Calculated properties

We ran r2SCAN on PBEsol geometries on Cl randomly substituted for Si in ZrSi2 [#63] (5.9 per 100 lattice sites, or 9% of the Si sites) and found that its N(EF) is 0.30 states/(eV atom).
We ran optB88-vdW on rev-vdW-DF2 geometries on an ordered monolayer of the phosphonic acid C7H9O3P (R-PO(OH)2 → RPO3H* + ½ H2, R = benzyl) on adsorbate-free Co(0001) surface (3.17 molecules per nm², 1 per cell) (remark: not checked against measurements; uncertain by about 0.2 μB) and found that its adsorbate-induced shift in the spin moment of the FM slab is 0.0 μB per molecule.
We ran harmonic transition-state theory on r2SCAN+rVV10//rev-vdW-DF2 on splitting of chemisorbed AlClF into adsorbed AlF and a chlorine adatom on Al-terminated NiAl(100) (remark: the same calculation in rev-vdW-DF2 missed its lab check on barriers) and found that its log10(k1/s⁻¹), forward step, T = 200 °C is 8.6, its log10(k1/s⁻¹), forward step, T = 300 °C is 9.3, its log10(k1/s⁻¹), forward step, T = 400 °C is 9.9 and its log10 of the reverse reaction rate per site in s⁻¹ at unit coverages and 300 °C is 5.8.
When a surface Ge atom (bonded to 3 Ge, and to Cl of the adsorbate; 0.6 Å below the adsorbate-free surface's top heavy atom; one of 2 alike) beside the adsorbed product of the step TiCl4 → TiCl3* + Cl* on bare Ge(100) in the p(2×2) buckled-dimer reconstruction (coverage 0.78 per nm²) is calculated with HSE06 ΔSCF on r2SCAN+rVV10 geometries (remark: its lab check passed, but had no case like this; a 3p hole stands in for the 3d one; the product may have lower forms), the EB(Ge 3d5/2) (adsorbate-free surface E_vac = 0, calibrated to one experimental line) is 34.29 eV and the ΔEB(Ge 3d5/2) relative to the substrate line is 0.47 eV.
We ran r2SCAN-D4/SMD//B3LYP-D4 on the aqueous cleavage of the Si-O bond of SiF3-OSiH3 (a cluster model of SiO2) by H3PO4 (4 further explicit waters, etchant at 1 mol/L, associative path) (remark: this method missed its lab check) and found that its Gibbs free energy of activation ΔG‡ at 25 °C for the greatest climb from the reactants or any previously reached minimum is 42.1 kJ/mol and its lg(k/s⁻¹) per bond from Eyring theory at 25 °C and c(etchant) = 1 mol/L is 5.4.
We ran DD-PBE0 on HSE06 geometries on Ge on Al's site next to Mg on Al's site in wurtzite AlN [P63mc] (charge -1, spin 1/2, about C1 symmetry) (remark: this charge is never the stable one) and found that its net spin magnetization summed over all Al sites is 0.18 electrons, its net spin magnetization summed over all Ge sites is 0.28 electrons, its net spin magnetization summed over all Mg sites is 0.00 electrons and its net spin magnetization summed over all N sites is 0.54 electrons.
When the aqueous cleavage of the Ge-O bond of Ge(GeH3)3-OH (a cluster model of germanium) by HF2⁻ (3 further explicit waters, etchant at 1 mol/L, associative path) is calculated with PBE0-D3(BJ)/SMD//B3LYP-D4 (remark: this method missed its lab check; the change with temperature is unreliable), the lg(k/s⁻¹) per bond from Eyring theory at 80 °C and c(etchant) = 1 mol/L is 4.1.
When an O atom (bonded to 2 Ga and 1 Zn; 2.95 Å from the defect) at an O vacancy with one H 2.1 Å away (charge -1; as H on metal; the missing O was bonded to 1 Ga and 2 Zn; the metals nearest to the vacant site are Ga at 1.4 Å, Zn at 1.7 Å, Zn at 1.7 Å, Zn at 2.9 Å and Ga at 3.2 Å) in amorphous gallium-zinc oxide (1:5 Ga:Zn) is calculated with HSE06 on r2SCAN geometries (remark: such values missed their lab check; a learned potential made the glass; metals trap two of the electrons, and in HSE06 such forms are almost never as stable as charge +1; the sign means little, as η is near 1), the ¹⁷O quadrupole coupling constant (C_Q) is 4.03 MHz.
We ran rev-vdW-DF2 with HSE06 band edges on a Ti interstitial defect (Ti_i) in orthorhombic Sb2Se3 [#62] (with the pure elements as reservoirs) (remark: a lower state may be missing; not checked against measurements) and found that its E_form (EF at midgap) is -1.41 eV and its thermodynamically stable charge state at EF = E_VBM + Eg/2 is 4 e.
When the reaction AlCpI* → AlI* + (Cp)* on Al/Co-terminated CoAl(110) is calculated with harmonic transition-state theory on rev-vdW-DF2 (remark: this method missed its lab check on barriers; an adsorbate's ring lies on the surface, and has nearly left its metal; the program warned about an electronic state), the log10(k1/s⁻¹), forward step, T = 200 °C is 7.3, the log10(k1/s⁻¹), forward step, T = 300 °C is 8.4 and the log10(k1/s⁻¹), forward step, T = 400 °C is 9.2.
We ran RPBE on r2SCAN+rVV10 geometries on an isolated Li atom on suspended defect-free graphene, strained 2% biaxially in tension (remark: not checked against measurements) and found that its permeation barrier across the sheet, referenced to the landing site is 6.76 eV.
We ran rev-vdW-DF2 on the band of the antisymmetric Ru-N stretch of N bonded to C and three Ru (2 modes per cell) at the reacting site after the step NMe2* → NMe* + CH3* (earlier: NMe2 is adsorbed alone) on bare ruthenium (0001) substrate (1.0 nm² cell) (remark: such values missed their lab check in r2SCAN+rVV10; the product may have lower forms) and found that its intensity-weighted ⟨ν̃_harm⟩ is 463 cm⁻¹.
When Rh interstitial in a-Y2Si2O7 (charge +2, Fermi level at mid-gap, mean over cells' lowest sites) is calculated with PBEsol on r2SCAN geometries (remark: not checked against measurements; a learned potential made the glass), the heat of solution relative to bulk Rh is 3.31 eV and the solution energy with a gas-phase Rh atom as reference is -3.36 eV.
We ran RPBE//r2SCAN+rVV10 on the reaction O-H* + Mn(iPr-amd)2 → O-Mn(iPr-amd)* + HiPr-amd (first ligand exchange; iPr-amd = N,N'-diisopropylacetamidinato) on hydroxylated α-Al2O3(0001) with 15.3 bridging OH/nm² (1.37 nm² cell) (remark: not checked against measurements) and found that its E_rxn (separated products vs. separated reactants) is 0.67 eV, its reaction energy at the most stable site found, from separated reactants to separated products is 0.49 eV, its energy change from separated reactants to products still adsorbed on the surface is 2.38 eV and its desorption energy of the gaseous product is -1.70 eV.
When the reaction Sn-O-H* + Ti(OMe)4 → Sn-O-Ti(OMe)3* + MeOH (next cycle's ligand exchange; following O-H* + SnCl4 → O-SnCl3* + HCl and then O-SnCl3* + H2O → O-SnCl2(OH)* + HCl and then O-SnCl2(OH)* + H2O → O-SnCl(OH)2* + HCl and then O-SnCl(OH)2* + H2O → O-Sn(OH)3* + HCl; the grafted Sn is bonded to one O and one OH of the surface) on hydroxylated α-cristobalite SiO2(101) (single silanols, 4.9 OH/nm²) (1.63 nm² cell) is calculated with rev-vdW-DF2//r2SCAN+rVV10 (remark: not checked against measurements; the starting surface has a lower form), the adsorption energy prior to reaction (negative values indicate binding) is -1.81 eV and the reaction energy from separated reactants to separated products at the most favorable site found is -0.71 eV.
When Gd-doped monoclinic Hf0.5Zr0.5O2 (P21/c) with Gd on 12.5% of cation sites and charge-compensating vacancies on 3.12% of O sites (clamped to the polar phase's (001) plane at 0% biaxial strain, in its own lowest orientation, one quasi-random Hf14Zr14Gd4O62 cell) is calculated with DFT-r2SCAN (remark: not checked against measurements), the ΔE relative to the polar Pca2_1 film is -18.5 meV per formula unit.
When sphalerite-structure GaN:(Zn,Ge) with 12.5 at.% Zn and 12.5 at.% Ge relative to all cations (stress-free, one quasi-random Ga36Zn6Ge6N48 cell) is calculated with DFT-PBEsol (remark: the same calculation in HSE06 missed its lab check), the calculated bandgap energy (counting any defect levels) is 1.1 eV.
When a thermal MoOCl4/SiH4/H2 ALD process for MoSi2 on the Si-terminated (10-11) face of hexagonal MoSi2 (doses: 10 Pa for 2 s then 100 Pa for 10 s then 100 Pa for 10 s, with 5 s purges) is calculated with a mean-field microkinetic model on RPBE//rev-vdW-DF2 (worse than guessing on published processes) (remark: this model missed its lab check; some by-products' volatility is assumed; saturation is unsure, as dense layers rebuild the surface; etching; that may be false, as this functional puts deposition too far uphill; the amount may depend on the film's assumed reach), the net Mo gain per ALD cycle at a substrate temperature of 300 °C is -5.0 atoms/nm², the net Si gain per ALD cycle at a substrate temperature of 300 °C is -10 atoms/nm², the net Mo gain per ALD cycle at a substrate temperature of 400 °C is -5.0 atoms/nm² and the net Si gain per ALD cycle at a substrate temperature of 400 °C is -10 atoms/nm².
When the gas-phase ligand exchange Ta(N(CH3)2)5 + BH3 → TaH(N(CH3)2)4 + BH2N(CH3)2 is calculated with ωB97X-D3(BJ), the Ta–N bond distance (reacting bond, first reactant) is 2.02 Å, the Ta–N Mayer bond order in the first reactant (reacting bond) is 1.10, the Ta partial charge in the first reactant (Hirshfeld scheme) is 0.73 e, the r(B-H) for the reacting bond of reactant 2 is 1.20 Å, the Mayer bond order (MBO) of the reactive B–H bond in the second reactant is 0.98 and the net atomic charge of B in the second reactant from Hirshfeld analysis is 0.18 e.
When the gas-phase dissociative ionization e⁻ + Pt(MeCp)Me → PtMe⁺ + MeCp + 2 e⁻ is calculated with CCSD(T)//ωB97X-D3(BJ) (remark: not checked against measurements; a ground state's spin is unsure; lacks the spin-orbit correction), the thermodynamic threshold (T = 0 K) is 11.64 eV.
When rhenium impurity atoms dissolved in W [#223] is calculated with RPBE on r2SCAN geometries (remark: the same calculation in r2SCAN missed its lab check on differences between solutes), the equilibrium activation energy for diffusion by the vacancy mechanism, relative to its most stable site is 6.38 eV.
We ran DFT-r2SCAN on an H atom (neighbours Zn at 1.53 Å (which has 2 O); nearest O at 2.53 and 2.85 Å) at an O vacancy holding one H (charge 0; as H on metal; the missing O was bonded to 1 Ga and 2 Zn; nearest metals Zn at 1.8 Å, Ga at 1.9 Å, Zn at 2.0 Å, Zn at 2.7 Å and Zn at 3.3 Å) in InGaZnO4 (amorphous) (remark: not checked against measurements; a learned potential made the glass; it may ionize in a larger cell; this form is never the stable one in HSE06) and found that its ¹H Fermi contact hyperfine coupling is 151 MHz, its smallest-magnitude principal value of the ¹H hyperfine tensor is 149 MHz, its intermediate-magnitude principal value of the ¹H hyperfine tensor is 150 MHz and its principal value of A(¹H) with the largest magnitude is 155 MHz.
When the aqueous conversion of [Ta(C3H2O4)(C3H3O4)(OH)3]⁻ (distorted octahedral, singlet, ligand bound by 3 carboxyl O, protonated at carboxyl O) to [Ta(C3H2O4)2(OH)2]⁻ (octahedral, singlet, ligand bound by 4 carboxyl O) (balanced by liquid water; ligand, in any protonation state: malonate) is calculated with r2SCAN-D4/SMD//B3LYP-D4 with no outer waters (remark: not checked against measurements), the standard Gibbs free energy change at 25 °C is -13.2 kJ/mol.
When an In atom (bonded to 5 O; 3.41 Å from the defect) at an O vacancy (charge +2; the missing O was bonded to 1 In, 1 Ga and 1 Zn; nearest metals Zn at 1.8 Å, Ga at 2.0 Å, In at 2.6 Å, In at 3.3 Å and In at 3.4 Å) in amorphous indium gallium zinc oxide with an atomic ratio of In:Ga:Zn = 3:1:2 is calculated with LAK on r2SCAN geometries (remark: such values missed their lab check, which had only other elements; a learned potential made the glass; the structure isn't a minimum in HSE06), the ¹¹⁵In quadrupolar coupling constant C_Q is -161 MHz.